| crystal | space group | case | method | remark | P 2p core-level binding energy shift from the defect-free crystal [eV] | P 2p BE shift due to initial-state effects, relative to the perfect lattice [eV] | screening contribution to the P 2p binding-energy shift with respect to the pristine crystal [eV] |
|---|---|---|---|---|---|---|---|
| zinc-blende InP | F-43m | S on P's site next to a vacancy of In, charge -2, atom: P with 3 In at 2.52 to 2.53 Å, 2.2 Å from the defect | r2SCAN ΔSCF | such values missed their lab check, which had only other elements; one k-point can split like atoms by about 0.3 eV | -1.02 | -0.99 | -0.03 |